Simulation summary

Compound; Symmetry; System; Functional; Remark; Isotropic ¹³⁹La hyperfine coupling a [MHz]; Axial ¹³⁹La hyperfine coupling b (A∥ = a + 2b) [MHz]
hexagonal La2O3; P-3m1; Sn on La's site, charge 0, spin 1/2, about C3v symmetry, nucleus: La with 7 O at 2.35 to 2.78 Å, 6.43 Å from the atom with the most spin; HSE06; "this charge is never the stable one; the isotropic part lacks core polarization"; 8.27; 0.26